When trigonal TlPt2S3 (P-3m1) ((0001) in-plane biaxial strain of +0.75%) is calculated with SevenNet-l3i5 (machine-learned potential), the energy relative to the unstrained structure is 0.772 meV atom⁻¹ and the mean biaxial stress (tension positive) is 0.706 GPa.
We ran DFT (PBEsol) on rhombohedral Cd2FeDy4Li (R-3m) and found that its total magnetic moment per atom is 2.56 Bohr magnetons per atom.
When ZrWTe8 (P422) (-2% biaxial strain in the (110) plane) is calculated with DFT (PBEsol), the density of states within about 0.2 eV of the Fermi energy is 0.284 states/eV per atom, the energy relative to the unstrained structure is 6.646 meV atom⁻¹ and the mean biaxial stress (tension positive) is -1.842 GPa.
We ran DFT (PBEsol) on a sheet of ZrSSe and found that its electron affinity is 5.26 eV.
When orthorhombic Al2In5PAs6 (Imm2) ((001) in-plane biaxial strain of -1.5%) is calculated with DFT (PBEsol), the calculated energy band gap is 0.25 eV.
When NaCl-type silver chloride is calculated with DFT-LDA, the ε(0) is 11.4. In the lab, it shows a static permittivity of 12.3 (cerargyrite).
When rhombohedral ordered Ga0.8Al0.2N (R-3m) is calculated with DFT (PBEsol), the electron effective mass is 0.26 m0.
When Ba2SrPbO (P4/mmm) (+2.4% biaxial strain in the (001) plane) is calculated with DFT (PBEsol), the V/N is 31.7 Å^3/atom.
We ran r2SCAN meta-GGA on trigonal NbWC (P3m1) and found that its formation energy per atom is -0.36 eV per atom.
We ran PET-OMAD-S+D3(BJ) (machine-learned potential) on monoclinic PtHfS2Se2 (Pm) and found that its lowest Γ-point phonon frequency excluding acoustic modes (imaginary reported as negative) is 78.26 1/cm.
When trigonal Mg2Cd4S3Se3 (P3m1) is calculated with PBEsol0, the calculated minimum direct band gap is 2.644 eV.
We ran DFT (PBEsol) on Al3GaSb2As2 (Fmm2) and found that its V/N is 26.6 Å^3/atom.